Computed values

TiTa2Si6 (C222) (+1.6% uniaxial strain along [100], other dimensions held) was studied in GGA-PBEsol, where its mean nearest-neighbor separation equals 2.561 Å, its minimum first-shell coordination distance d$_{min}$ of Ta equals 2.608 Å and its maximum first-shell bond length around tantalum equals 2.801 Å. Within GGA-PBEsol, ZrPbS (P4/nmm) (-4.5% biaxial strain in the (001) plane) is found to have an out-of-plane strain ε$_{⊥}$ for the (001) orientation of 2.122 %.